Calculated properties

r2SCAN+D4 gives orthorhombic HTeO3 [Pna2_1, #33] a B0 of 47 GPa. r2SCAN+rVV10 predicts that trigonal KBa2PCl2 [P-3m1, #164] has a volume of 33.4 Å3/atom.